First-principles data

Task: estimate the r²SCAN-D4//ωB97X-D3(BJ) result for the gas-phase addition MoOCl3 + CH3OH → Mo(CH3O)(OH)Cl3 (remark: not checked against measurements).
Answer: H(products) − H(reactants) at 298 K -44.7 kJ/mol

Q: What does PBE0-D3(BJ) give for the gas-phase reaction La(acac)3 + H2O → La(OH)(acac)2 + Hacac (acac: acetylacetonato) (remark: not checked against measurements)?
A: The molar enthalpy of reaction, Δ_rH_m, at 298 K is 76.4 kJ/mol and the reaction entropy at a temperature of 298 K and a pressure of 1 bar is 51 J/(mol K).

Task: estimate the PW6B95-D3(BJ)//ωB97X-D3(BJ) result for the gas-phase protolysis Pt(acac)2 + CH3OH → Pt(CH3O)(acac) + Hacac (Hacac: acetylacetone (enol), acac: acetylacetonate) (remark: the same calculation in ωB97M-V missed its lab check on transition metals' reaction enthalpies).
Answer: H(products) − H(reactants) at 298 K 196.5 kJ/mol

Q: What does ωB97M-V//PBE0-D3(BJ) give for the gas-phase reaction HfCp(OtBu)3 → HfCp(OH)(OtBu)2 + Me2C=CH2 (remark: not checked against measurements)?
A: The molar enthalpy of reaction, Δ_rH_m, at 298 K is 74.4 kJ/mol, the free energy change ΔG for the reaction at 298 K, 1 bar is 19 kJ/mol, the free energy change ΔG for the reaction at 500 K, 1 bar is -22 kJ/mol and the free energy change ΔG for the reaction at 700 K, 1 bar is -63 kJ/mol.

Task: estimate the ωB97M-V//PBE0-D3(BJ) result for the gas-phase reaction CH3C(CH2)NCCH2 → CH3CCH2 + CH2CN (remark: not checked against measurements).
Answer: 298 K enthalpy of reaction 279.7 kJ/mol

Task: estimate the r²SCAN-D4//ωB97X-D3(BJ) result for the gas-phase reaction MoOF4 + B(OH)(OSiH3)2 → MoO(OB(OSiH3)2)F3 + HF (second reactant: a molecular model of boron's hydroxyl; surface modeled: silica) (remark: not checked against measurements; the new group bends back onto the metal, which a surface may not allow).
Answer: H(products) − H(reactants) at 298 K 12.8 kJ/mol

Task: estimate the r²SCAN-D4//ωB97X-D3(BJ) result for the gas-phase protolysis Ru(EtCp)2 + HCOOH → Ru(EtCp)(HCOO) + EtCpH (EtCpH: 1-ethylcyclopentadiene) (remark: the same calculation in ωB97M-V missed its lab check on transition metals' reaction enthalpies).
Answer: H(products) − H(reactants) at 298 K 185.0 kJ/mol

Q: What does ωB97M-V//PBE0-D3(BJ) give for the gas-phase reaction ZrBr4 + H2O → ZrBr3(OH) + HBr (remark: not checked against measurements)?
A: The molar enthalpy of reaction, Δ_rH_m, at 298 K is 6.9 kJ/mol, the free energy change ΔG for the reaction at 298 K, 1 bar is 0.0 kJ/mol, the free energy change ΔG for the reaction at 500 K, 1 bar is -6 kJ/mol and the free energy change ΔG for the reaction at 700 K, 1 bar is -13 kJ/mol.

Task: estimate the r²SCAN-D4//ωB97X-D3(BJ) result for the gas-phase ligand exchange Cu(iPr-amd) + SiH2Cl2 → CuCl + SiH2ClN(C(CH3)(NCH(CH3)2))(CH(CH3)2) (iPr-amd: N,N'-diisopropylacetamidinate) (remark: not checked against measurements).
Answer: H(products) − H(reactants) at 298 K -35.8 kJ/mol

Task: estimate the r²SCAN+rVV10//PBE0-D3(BJ) result for the gas-phase reaction Al(CH3CH(CH2)CH3)2Cp → AlH(CH3CH(CH2)CH3)Cp + CH3C(CH2)CH3 (remark: the same calculation in ωB97M-V missed its lab check).
Answer: 298 K enthalpy of reaction 104.9 kJ/mol

Task: estimate the CCSD(T)//PBE0-D3(BJ) result for the gas-phase reaction Ir(MeCp)(chd) → Ir(MeCp) + chd (chd: 1,3-cyclohexadiene) (remark: not checked against measurements).
Answer: 298 K enthalpy of reaction 472.9 kJ/mol

Q: What does r²SCAN+rVV10//PBE0-D3(BJ) give for the gas-phase reaction Ru(CH2CHCHCH2)(CO)3 → Ru(CO)3 + CH2CHCHCH2 (remark: not checked against measurements)?
A: The 298 K enthalpy of reaction is 280.2 kJ/mol.

Q: What does ωB97M(2)//PBE0-D3(BJ) give for the gas-phase reaction CH2CHNCH2 → CH2CH + CH2N (remark: not checked against measurements)?
A: The 298 K enthalpy of reaction is 372.3 kJ/mol.

Q: What does r²SCAN-D4//PBE0-D3(BJ) give for the gas-phase reaction NiCl2 + SiH4 → NiHCl + SiH3Cl (remark: not checked against measurements; the program warned about an electronic state)?
A: The molar enthalpy of reaction, Δ_rH_m, at 298 K is 72.9 kJ/mol.

Q: What does ωB97M-V//PBE0-D3(BJ) give for the gas-phase reaction Cu(P(CH3)3)(acac) → Cu(acac) + P(CH3)3 (acac: acetylacetonate) (remark: not checked against measurements)?
A: The 298 K enthalpy of reaction is 165.5 kJ/mol.

Task: estimate the PBE0-D3(BJ)//ωB97X-D3(BJ) result for the gas-phase protolysis MoH2Cp2 + HCl → MoHCp2Cl + H2 (remark: the same calculation in ωB97M-V missed its lab check on transition metals' reaction enthalpies).
Answer: H(products) − H(reactants) at 298 K -46.6 kJ/mol

Task: estimate the PW6B95-D3(BJ)//ωB97X-D3(BJ) result for the gas-phase insertion Al(CH3)3 + SiCl2 → Al(SiCl2CH3)(CH3)2.
Answer: H(products) − H(reactants) at 298 K -153.3 kJ/mol

Q: What does r²SCAN-D4//PBE0-D3(BJ) give for the gas-phase reaction WF5 + NH3 → WF4(NH2) + HF (remark: not checked against measurements)?
A: The molar enthalpy of reaction, Δ_rH_m, at 298 K is -16.2 kJ/mol.

Q: What does ωB97M-V//PBE0-D3(BJ) give for the gas-phase reaction SnMe3(O2CH) → SnHMe3 + CO2 (remark: not checked against measurements)?
A: The molar enthalpy of reaction, Δ_rH_m, at 298 K is 52.9 kJ/mol, the free energy change ΔG for the reaction at 298 K, 1 bar is 13 kJ/mol, the free energy change ΔG for the reaction at 500 K, 1 bar is -16 kJ/mol and the free energy change ΔG for the reaction at 700 K, 1 bar is -45 kJ/mol.

Task: estimate the CCSD(T)//PBE0-D3(BJ) result for the gas-phase reaction NHNH → NHN + H (remark: not checked against measurements).
Answer: 298 K enthalpy of reaction 266.2 kJ/mol

Task: estimate the PW6B95-D3(BJ)//ωB97X-D3(BJ) result for the gas-phase conversion of WOF4 to WO(SiH3)F3 via silylation by SiH4 with release of HF (remark: not checked against measurements).
Answer: H(products) − H(reactants) at 298 K 123.4 kJ/mol

Q: What does ωB97M-V//PBE0-D3(BJ) give for the gas-phase reaction Mo(NEt2)6 + NH3 → Mo(NH2)(NEt2)5 + HNEt2 (remark: not checked against measurements; a species has a lower, rearranged form)?
A: The molar enthalpy of reaction, Δ_rH_m, at 298 K is -20.1 kJ/mol, the free energy change ΔG for the reaction at 298 K, 1 bar is -38 kJ/mol, the free energy change ΔG for the reaction at 500 K, 1 bar is -51 kJ/mol and the free energy change ΔG for the reaction at 700 K, 1 bar is -64 kJ/mol.

Task: estimate the PBE0-D3(BJ) result for the gas-phase reaction AsH2(NMe2) → AsH3 + MeN=CH2 (remark: not checked against measurements).
Answer: molar enthalpy of reaction, Δ_rH_m, at 298 K 70.7 kJ/mol and reaction entropy at a temperature of 298 K and a pressure of 1 bar 151 J/(mol K)

Task: estimate the PBE0-D3(BJ) result for the gas-phase reaction CrO2(OiPr)2 → CrO2(OH)(OiPr) + propene (remark: not checked against measurements).
Answer: molar enthalpy of reaction, Δ_rH_m, at 298 K 89.1 kJ/mol and reaction entropy at a temperature of 298 K and a pressure of 1 bar 189 J/(mol K)